TiF4(ads) → TiF3(ads) + F(ads) on Al-terminated Al3Ti(110) at an F precoverage of 15.0 nm⁻², in-plane cell area 1.4 nm² | RPBE//rev-vdW-DF2 (remark: the layer has a lower arrangement that the search missed; the surface itself rearranges; the layer rearranges into a higher form than its reference, and a lower one may exist; may include a further rebuilding of the surface; a lower path, on which other bonds change too, may exist; only an estimate, as no saddle converged) | Ea,app (from the gas-phase reactant): 3.52 eV
reaction Ir(EtCp)(cod)* → Ir(cod)* + (EtCp)* on Ir(211) precovered with 7.7 CO per nm², 1.82 nm² cell, cod: 1,5-cyclooctadiene | r2SCAN+rVV10//rev-vdW-DF2 (remark: the same calculation in rev-vdW-DF2 missed its lab check on clean surfaces' barriers; any barrier to entering the layer is left out; DFT didn't follow the whole path) | Ea,app (from the gas-phase reactant): -1.41 eV
the reaction cyclo[CH2CH2CH2CH2CH2]* → cyclo[CH2CH2CH2CH2CH]* + H* on Si-terminated Mo5Si3(110) | RPBE//rev-vdW-DF2 | Ea,app (from the gas-phase reactant): 1.73 eV
SiF4(ads) → SiF3(ads) + F(ads) on Mo3Si(110) (Si termination, Si precoverage 14.8 nm⁻²), in-plane cell area 1.35 nm² | RPBE//rev-vdW-DF2 (remark: the layer has a lower arrangement that the search missed) | Ea,app (from the gas-phase reactant): 1.57 eV | difference in gas-referenced transition-state energy between the covered and clean surfaces (covered − clean): 0.43 eV